| crystal | space group | system | functional | result |
|---|---|---|---|---|
| Xe | P63/mmc | at 3 GPa | optB86b-vdW | volume per atom 43.1 Å^3/atom |
| cubic La<sub>4</sub>N<sub>3</sub> | Pm-3m | - | PET-MAD-S 1.6 (machine-learned potential) | formation energy per atom -1.38 eV per atom |